{"compound": "Cl scission step SiClOC(CH3)(CHC(CH3)(O))* → SiOC(CH3)(CHC(CH3)(O))* + Cl* on the Ni/Si termination of NiSi(111)", "method": "optB88-vdW//rev-vdW-DF2", "remark": "the same calculation in rev-vdW-DF2 missed its lab check", "forward barrier Ea,fwd, referenced to the adsorbed reactant [eV]": 0.78}
{"compound": "Si(100)-(2×1) with one OH and one H on each dimer, all OH on the same side of the dimer row, after replacing 1.7 OH per nm² by F", "system": "1.18 nm² cell", "method": "r2SCAN+rVV10", "remark": "from a provisional projection", "pre-modification mean ICOHP of the Si-Si back bonds that survive, at surface Si that becomes bonded to 1 added F [eV]": -5.38, "post-modification mean ICOHP of surviving Si-Si back bonds at surface Si bonded to 1 added F [eV]": -5.49}
{"compound": "amorphous-phase InGaZnO4", "system": "O atom (bonded to 1 Ga and 2 Zn; 2.72 Å from the defect) at interstitial H (charge -1; as H on metal; nearest metals Zn at 1.7 Å, Zn at 1.7 Å, In at 2.6 Å, Ga at 3.3 Å and Zn at 3.3 Å)", "method": "DFT-r2SCAN", "remark": "such values missed their lab check; a learned potential made the glass; usually not the lowest form at this charge", "nuclear quadrupole coupling constant C_Q of ¹⁷O [MHz]": 5.13, "EFG asymmetry parameter η": 0.70}
{"compound": "SF6 on the bare CoSi2(111) surface, terminated by a complete Si-Co-Si trilayer", "system": "coverage 0.91 per nm², reacted: split into SF3 (on Co) and 3 × F (on Si), 3 S-F bonds opened", "method": "r2SCAN+rVV10", "remark": "not checked against measurements; other products may be lower", "reactive adsorption energy from the gas (negative if exothermic) [eV]": -5.48}
{"compound": "thermal ALD of CoAl on Al/Co-terminated CoAl(110) from Co(CO)3(NO), then Al(N(CH3)2)3, then H2", "system": "doses: 10 Pa for 2 s then 100 Pa for 10 s then 100 Pa for 10 s, with 5 s purges", "method": "a mean-field microkinetic model on optB88-vdW//rev-vdW-DF2 (worse than guessing on published processes)", "remark": "this model missed its lab check; growth from the precursor alone may be false; the model has no sink for the precursor's carbon, so any that stays limits growth; saturation is unsure, as dense layers rebuild the surface; no growth of CoAl, with solid AlN favoured; that may be false, as this functional puts deposition too far uphill; not yet steady", "net areal density of Al atoms added per cycle at 200 °C [atoms/nm²]": 0.00, "net areal density of Co atoms added per cycle at 200 °C [atoms/nm²]": 0.022}
{"compound": "Sc at the Σ11 (113)[1-10] symmetric tilt grain boundary of fcc Ir", "system": "one solute atom per 0.86 nm²", "method": "DFT-r2SCAN", "remark": "only its sign was checked against measurements", "Rice-Wang change in cleavage work per impurity atom (negative when embrittling), impurity left in place on cleavage [eV]": -0.52, "solute-induced change in work of separation, without solute migration to a more stable surface site [J m-2]": -0.10}
{"compound": "HfO2:Ca (6.25 cat%) in the monoclinic P21/c phase with compensating V_O on 3.12% of sites", "system": "stress-free, one quasi-random Hf30Ca2O62 cell", "method": "DFT-r2SCAN", "remark": "not checked against measurements", "average ion-clamped dielectric constant ε∞": 4.42}
{"compound": "CH3C(C)CHC* + O* → CH2C(C)CHC* + OH* step on the (0001) surface of Ru", "method": "rev-vdW-DF2", "remark": "not checked against measurements", "reaction energy with each species adsorbed separately [eV]": 0.64}